| Compound | Case | Method | Remark | Standard-state Gibbs free energy change (25 °C) [kJ/mol] |
|---|---|---|---|---|
| aqueous conversion of [Zr(H3SiO4)(OH)(H2O)6]²⁺ (dodecahedral, singlet, ligand bound by 1 O, protonated at O ×3) to [Zr(H3SiO4)(OH)(H2O)4]²⁺ (octahedral, singlet, ligand bound by 1 O, protonated at O ×3) | balanced by liquid water; ligand, in any protonation state: silicate | ωB97M-V/SMD//B3LYP-D4 with no outer waters | not checked against measurements | -6.9 |
| aqueous conversion of [Sn(C5H7O2)(H2O)2]⁺ (distorted seesaw, singlet, ligand bound by 2 carbonyl O) to [Sn(C5H7O2)(H2O)]⁺ (trigonal pyramidal, singlet, ligand bound by 2 carbonyl O) | balanced by liquid water; ligand, in any protonation state: acetylacetonate | PBE0-D3(BJ)/SMD//B3LYP-D4 with no outer waters | not checked against measurements | 3.3 |
| formation of trigonal bipyramidal [HfF(OH)₃(H₂O)] (singlet) from distorted octahedral [HfF(OH)₃(H₂O)₂] (singlet) in water | balanced by liquid water | PBE0-D3(BJ)/SMD//B3LYP-D4 with no outer waters | not checked against measurements | 11.5 |
| the aqueous conversion of [Ce(SO4)2(OH)(H2O)5]²⁻ (dodecahedral, doublet, ligand bound by 2 sulfuryl O) to [Ce(SO4)2(OH)(H2O)4]²⁻ (dodecahedral, doublet, ligand bound by 3 sulfuryl O) | balanced by liquid water; ligand, in any protonation state: sulfate | PBE0-D3(BJ)/SMD//B3LYP-D4 with no outer waters | not checked against measurements | -15.0 |